First-principles data

optB88-vdW//rev-vdW-DF2 gives CCCCC(a) → CCCC(a) + C(a) on a tetragonal WSi2(112) slab terminated by Si (remark: not checked against measurements; the surface itself rearranges) a reaction energy (each species adsorbed separately) of 0.84 eV.
PBE0-D3(BJ)//ωB97X-D3(BJ) predicts that the product adduct in the gas-phase ligand-exchange reaction of NbF5 with Si2H6 to give NbHF4 and SiH3SiH2F (total electron spin 0) (remark: not checked against measurements) has an enthalpy at 298 K relative to the separated reactants of 23.4 kJ/mol.
HSE06 on r²SCAN+rVV10 geometries predicts that a freestanding Hf0.5Zr0.5O2 membrane with (100) faces and 4 cation layers, derived from the monoclinic P21/c polymorph (alternating Hf and Zr planes, bare surfaces) (remark: not checked against measurements) has a surface energy (mean of both faces) of 1.71 J/m2, an energy relative to the bulk monoclinic (P21/c) phase of 731.3 meV per cation and a magnitude of the difference between its faces' vacuum levels of 0.00 eV.
PBEsol + Boltzmann transport with a constant mean free path gives W2As3 (space group C2/m) (crystal structure from r²SCAN, cell edges b, c, a in order of increasing length) (remark: the same calculation in r2SCAN missed its lab check; a component's sign depends on the scattering that is assumed) an ordinary weak-field Hall coefficient at 295 K (negative if electron-like) (averaged over directions) of -2.72 ×10⁻¹⁰ m³/C.
r²SCAN+rVV10 predicts that a surface Zr atom (bonded to 7 O, and to O of the adsorbate; 1.9 Å below the adsorbate-free surface's top heavy atom) beside reacted H2O2 (split into HO2 (on Zr) and H (on O)) on hydroxylated monoclinic ZrO2(-111) surface (4.5 bridging OH/nm²) (coverage = 0.75/nm2) (remark: other products may be lower) has a shortest bond length Zr-O of 2.05 Å, a longest bond length Zr-O of 2.27 Å and a bond length Zr-O (to the adsorbate) of 2.77 Å.
rev-vdW-DF2//r²SCAN+rVV10 gives the reaction Ru(cymene)(chd) → RuC16H20* + H* + H* (in which further bonds part too; Ru(cymene)(chd) = (1,3-cyclohexadiene)(p-cymene)ruthenium) on bare W(110) (1.13 nm² cell) (remark: not checked against measurements; other bonds change too) a reaction energy (from the separated reactants to the adsorbed products, with the surface annealed) of -6.39 eV.
transition-state theory on ωB97M-V//r²SCAN+rVV10 predicts that HfCl4 adsorbed on a full inhibitor layer of acetylacetone (enol) (bound by Hacac + OH* → C5H7O2* + H2O; 3.1 per nm²), less one molecule per cell, on amorphous Ta2O5 with 4.7 OH/nm² (1.27 nm² periodic slab model) (remark: not checked against measurements; one patch of a glass that a learned potential made; the slab has a lower form; with estimated vibrations) has a Arrhenius activation energy of molecular desorption (250 °C) of 2.71 eV, a log10 of the rate constant of molecular desorption in s⁻¹ (150 °C) of -14.9, a log10 of the rate constant of molecular desorption in s⁻¹ (250 °C) of -8.7 and a log10 of the rate constant of molecular desorption in s⁻¹ (350 °C) of -4.5.
r2SCAN predicts that an In atom (bonded to 4 O at 2.05 to 2.09 Å) in a-InGaZnO4 (cooling rate 270 K/ps) (quenched sample no. 2, free of defects) (remark: such values missed their lab check, which had only other elements; a learned potential made the glass) has a quadrupole coupling C_Q of ¹¹⁵In of 271 MHz and a field-gradient asymmetry η of 0.49.
HSE06 on r²SCAN geometries predicts that an H atom (neighbours Zn at 1.68 Å (which has 3 O), Zn at 1.72 Å (3 O); nearest O at 2.74 and 2.90 Å) at an O vacancy holding one H (charge +1; as H on metal; the missing O was bonded to 1 In and 3 Zn; nearest metals Zn at 2.0 Å, Zn at 2.0 Å, In at 2.4 Å, Zn at 2.4 Å and Zn at 3.2 Å) in non-crystalline In-Zn oxide of metal composition In:Zn = 1:3 (remark: such values missed their lab check, which had only other elements; a learned potential made the glass) has a quadrupole coupling C_Q of ²H of 0.050 MHz and a field-gradient asymmetry η of 0.62.
harmonic transition-state theory on RPBE//rev-vdW-DF2 predicts that Co(CO)2(ads) → Co(CO)(ads) + CO(ads) on mixed-terminated (Al/Co) CoAl(110) (remark: may include the slab's own magnetism) has a log10 of the forward rate constant in s⁻¹ (200 °C) of 7.0, a log10 of the forward rate constant in s⁻¹ (300 °C) of 8.1, a log10 of the forward rate constant in s⁻¹ (400 °C) of 8.8 and a log10 of the backward rate constant in s⁻¹ (300 °C, per site at unit coverages) of 6.3.
PBE0-D3(BJ) on r²SCAN+rVV10 geometries predicts that one triplet O2 molecule in Si42C10O64 model of amorphous silicon oxycarbide containing 9 at.% carbon and no hydrogen (one supercell's bottleneck, ring window of 7 Si + 7 O atoms, centered 2.36 Å from the nearest atom of the guest-free host, minimum contact distance d(O–O) = 2.48 Å) (remark: not checked against measurements; the glass is a bond-switching model; the search can miss sites where the gas takes an electron or reacts) has a barrier to permeation (highest point of the easiest path through the glass, relative to the free gas) of 0.67 eV and a barrier to diffusion (highest point of the easiest path through the glass, relative to the lowest site) of 0.89 eV.
r²SCAN+rVV10//rev-vdW-DF2 gives C2H2* + O* → CHC* + OH* on Ni(111) (remark: not checked against measurements) a reaction energy (each species adsorbed separately) of 0.32 eV.
r²SCAN+rVV10 gives (1-ethyl-1,4-cyclohexadiene)(ethylbenzene)ruthenium adsorbed on a full inhibitor layer of butanethiol (bound by BuSH → C4H9S* + ½ H2; 5.6 per nm²), less one molecule per cell, on bare TiN(100) slab (1.78 nm² periodic slab model) (remark: the reference layer relaxed to a lower form) a shortest distance from the molecule's C to an inhibitor's H of 2.54 Å, a height of the precursor's Ru above the undisturbed layer's top heavy atom of 3.1 Å and a net Bader charge of the adsorbed molecule of 0.02 e.
ωB97M-V/SMD//B3LYP-D4 with no outer waters gives aqueous [Mo(OH)5(H2O)]⁻ (distorted octahedral, triplet) a HOMO energy of -7.545 eV, a LUMO energy (may be a diffuse state) of 0.744 eV, a continuum solvation energy of -351.6 kJ/mol and a dipole moment (about the center of mass) of 8.46 D.
PBEsol ΔSCF on HSE06 geometries predicts that an O atom (bonded to 1 H at 0.97 Å, 1 Zn at 1.98 Å and 1 Hf at 2.24 Å; bonded to the added H; 1.2 Å into the amorphous InGaZn4O7 from the interface) at an O vacancy with added NH (charge +4; 0.4 Å into the amorphous InGaZn4O7 from the interface) in a stack of amorphous InGaZn4O7 with an amorphous HfO2 overlayer (remark: atoms' shifts narrowly missed their lab check; one small model of the interface; includes a wider rearrangement of the stack; atoms move off their sites; the passivant doesn't stay bonded at the defect) has a core-level O 1s binding-energy shift (relative to the mean line inside the amorphous InGaZn4O7 without the defect) of 2.01 eV, an initial-state part of the O 1s shift (relative to the mean line inside the amorphous InGaZn4O7 without the defect) of 1.24 eV and a final-state (screening) part of the O 1s shift (relative to the mean line inside the amorphous InGaZn4O7 without the defect) of 0.77 eV.
rev-vdW-DF2 predicts that an adlayer of EtCp on Ni/Si-terminated NiSi(111) (1.54 nm² cell) has a work function (0.6 per nm²) of 4.30 eV, a mean Bader charge per adsorbate (0.6 per nm²) of -1.70 e, a work function (1.3 per nm²) of 3.91 eV, a mean Bader charge per adsorbate (1.3 per nm²) of -1.73 e, a work function (1.9 per nm²) of 3.83 eV and a mean Bader charge per adsorbate (1.9 per nm²) of -1.74 e.
r2SCAN gives SnO2 (P42/mnm) heavily doped with Zr to 1.7×10²¹ cm⁻³ (6.25% substitution of Sn) (periodic neutral impurities, r2SCAN lattice of the undoped host, spin-orbit coupling neglected) (remark: not checked against measurements) a mean energy of the Zr d level in the conduction band (above the valence band edge) of 5.20 eV, a bottom of the Zr d level in the conduction band (above the valence band edge) of 4.21 eV, a top of the Zr d level in the conduction band (above the valence band edge) of 6.34 eV, a filling of the Zr d level in the conduction band of 0.0 % and a share on Zr of the Zr d level in the conduction band of 57 %.
HSE06 predicts that the F_Se/V_Se complex (vacancy on the opposite side of the layer) in free-standing monolayer 2H-WSe2 (remark: such values missed their lab check) has a transition level above valence band (+1/0) of 0.75 eV, a transition level below conduction band (+1/0) of 1.33 eV, a transition level relative to the vacuum level (+1/0) of -4.73 eV, a transition level above valence band (0/-1) of 1.72 eV, a transition level below conduction band (0/-1) of 0.35 eV and a transition level relative to the vacuum level (0/-1) of -3.75 eV.
RPBE//rev-vdW-DF2 gives the reaction CH3N* → CH2N* + H* on Mo(321) (remark: not checked against measurements) a reaction energy (each species adsorbed separately) of -0.28 eV.
r²SCAN+rVV10//rev-vdW-DF2 gives the (210) surface of IrAl (space group Pm-3m) (outer planes as cut: Ir/Al/Ir/Al at depths of 0.0/0.7/1.3/2.0 Å) (remark: not checked against measurements) a surface energy (at mid-range chemical potentials) of 3.19 J/m2.
r²SCAN+rVV10//rev-vdW-DF2 gives the reaction Ni(CH2CHCH2)2(g) + 2/3 Si3H8(g) → NiSi2(s) + 3 C2H2(g) + 14/3 H2(g) (remark: this method missed its lab check, putting depositions too far uphill) an electronic reaction energy of 5.10 eV, a reaction free energy with each gas at 1 bar (200 °C) of 0.79 eV, a reaction free energy with each gas at 1 bar (300 °C) of 0.04 eV and a reaction free energy with each gas at 1 bar (400 °C) of -0.72 eV.
r²SCAN + T-matrix and Boltzmann transport gives Pt on C's site in 3C-SiC (space group F-43m) (neutral) (remark: this method missed its lab check) a lattice thermal conductivity at 300 K (1e17 defects/cm³) of 500 W/(m K), a lattice thermal conductivity at 300 K (1e18 defects/cm³) of 471 W/(m K), a lattice thermal conductivity at 300 K (1e19 defects/cm³) of 354 W/(m K) and a lattice thermal conductivity at 300 K (1e20 defects/cm³) of 148 W/(m K).
r²SCAN on r²SCAN+rVV10 geometries predicts that an N atom (bonded to 2 C and Si, and to Si of the surface; one of 2 alike) of intact adsorbed SiH2(NEt2)2 on adsorbate-free CoSi2(111) cut to expose an intact Si-Co-Si sandwich layer (coverage = 0.91/nm2) (remark: partly dissociated, with a bond stretched by over 18%; at best metastable, as a reacted form is lower) has a Bader charge of N (ground state) of -1.57 e, a Bader charge of N (with the core hole, counting its charge) of -1.36 e and an adsorbate's gain of Bader electrons with the core hole (which overstates the charge transfer) of 0.51.
PBEsol on HSE06 geometries predicts that a complex of a F interstitial defect and a substitutional Ge impurity at the Si site (F_i–Ge_Si) in α-quartz silica (charge 0, spin 1/2, about C1 symmetry, nucleus: F with 1 Ge at 1.82 Å and 1 O at 2.02 Å, part of the defect, 2.02 Å from the atom with the most spin) (remark: HSE06, which gave the structure, may spread the hole too far; in a test radical the isotropic part was over 25% off the all-electron value) has an isotropic ¹⁹F hyperfine coupling a of 163 MHz and an axial ¹⁹F hyperfine coupling b (A∥ = a + 2b) of 504 MHz.
HSE06-D3(BJ)//r²SCAN+rVV10 gives the reaction Hf(NMe2)4 → Hf(NMe2)3* + NMe2* (dissociative adsorption) on bare Ge(100) with asymmetric dimers in a p(2×2) arrangement (1.28 nm² simulation cell) (remark: not checked against measurements) an adsorption energy before reaction (negative if bound) of -2.97 eV and a reaction energy (from the separated reactants to the product) of -2.83 eV.
one-shot HSE06 on r²SCAN+rVV10 orbitals and geometries gives a free-standing rock-salt (Fm-3m) MgO(110) slab with 10 cation layers ((2×2) surface cell of 50 Å², 1 NH3 adsorbed per side) (remark: not checked against measurements) a surface energy (mean of both faces, relative to the crystal and free NH3 at 0 K) of 1.82 J/m2, an energy relative to the bulk rock salt (Fm-3m) phase and free NH3 at 0 K of 281.8 meV per cation and an energy change from the bare film (per NH3 taken up, negative if favorable) of -1.823 eV.
ωB97M-V//ωB97X-D3(BJ) gives the gas-phase ion-pair formation e⁻ + GaH2(NiPr2) → GaH2⁻ + NiPr2⁺ (rearranged) + e⁻ (remark: not checked against measurements) a thermochemical threshold energy at 0 K of 7.27 eV.
rev-vdW-DF2//r²SCAN+rVV10 predicts that the reaction P (adatom) + Ge (top layer) → P (top layer) + Ge (adatom) (an adatom's exchange into the top layer) on clean Ge(001)-2×1 (2.56 nm² cell) (remark: not checked against measurements) has an activation barrier of 0.47 eV and a reverse barrier of 0.72 eV.
ωB97M-V//ωB97X-D3(BJ) gives the gas-phase dissociation WCl4(OH)⁻ → WCl3(OH) + Cl⁻ (remark: not checked against measurements) a dissociation energy at 0 K of 2.78 eV.
HSE06 ΔSCF on r²SCAN+rVV10 geometries predicts that an Al atom (bonded to 3 Cl, and to 3 N of the surface) of intact adsorbed AlCl3 on AlN(0001) with 0.75 ML NH2 and 0.25 ML NH3 together capping every top Al atom (coverage = 1.00/nm2) (remark: its lab check passed, but had no case like this; the slab has an unscreened polarization field; the slab's own field lowers the top's lines by roughly 0.55 eV against the substrate's; its calibration, in a metal, may not carry over) has a core-level Al 2p3/2 binding energy (from the vacuum level of the adsorbate-free surface, calibrated to one measured line) of 77.54 eV.
scalar-relativistic r²SCAN predicts that an isolated pair of neutral Mo and Ta atoms (lowest electronic state found, head-on collision, by centre-of-mass energy) (remark: not checked against measurements) has a distance of closest approach (at 300 eV) of 0.932 Å, a distance of closest approach (at 1000 eV) of 0.706 Å and a distance of closest approach (at 3000 eV) of 0.521 Å.
PBEsol predicts that w-AlN:La with La at 16.7% of cation sites (zero stress, single Al40La8N48 SQS, monodomain state) (remark: not checked against measurements) has an elastic constant C11 of 268 GPa, an elastic constant C12 of 129 GPa, an elastic constant C13 of 104 GPa, an elastic constant C33 of 284 GPa and an elastic constant C44 of 73 GPa.